DFT results

Crystal; Symmetry; Case; Functional; Remark; Emission FWHM at 0 K for hole capture in charge state -1 [eV]
HfZrO4; Pc; Y on Zr's site next to a vacancy of O, on the O site with 1 Hf + 2 Zr neighbours at a mean 2.11 Å, net spin 1 μB at charge 0 and 0 μB at charge -1, in a metastable form at charge -1; DD-r2SCAN; "the pair isn't bound at some charges; the host also self-traps holes; such values missed their lab check"; 0.50